Simulation summary

[DFT-LDA] Rh-Co compound RhCo2 (space group Immm): magnetic moment = 1.08 μB/atom
[HSE] rutile vanadium dioxide (space group P4_2/mnm): magnetic moment = 0.33 μB/atom
[GGA-PBEsol] Co-Pd compound Co2Pd (space group I4/mmm), (110) slab, film thickness 5.5 Å: magnetic moment = 1.34 μB/atom
[GGA-PBEsol] Fe-Co-Mn compound Fe2CoMn (space group P4/mmm), (110) slab, film thickness 5.9 Å: magnetic moment = 2.24 μB/atom
[LDA+U] NaLiCuW2O8 (space group P1): magnetic moment = 0.08 μB/atom
[LAK] titanium aluminum oxide (TiAlO3) (space group R3c): magnetic moment = 0.20 μB/atom
[GGA-PBEsol] Fe-Ni compound Fe2Ni3 (space group C2/m), (100) slab, film thickness 10.7 Å: magnetic moment = 1.46 μB/atom
[r²SCAN] Ni-Fe compound Ni3Fe, thin film exposing the (111) face, roughly 8 Å in thickness, outermost Ni sites occupied by Co: magnetic moment = 1.67 μB/atom
[GGA-PBE] Fe2CoNi (space group P4/mmm), (110) surface, 6.2 Å film: magnetic moment = 2.04 μB/atom
[r²SCAN] CsCl-type CoFe(110), film thickness 11.9 Å: magnetic moment = 2.34 μB/atom
[revPBE] potassium hexachloromolybdate(IV) (space group Fm-3m): magnetic moment = 0.22 μB/atom
[GGA-PBEsol] Co-Ni compound CoNi3 (space group I4/mmm): magnetic moment = 0.87 μB/atom; vs experiment: Co0.25Ni0.75 (alloy, Fm-3m): saturation moment per atom = 0.89 μB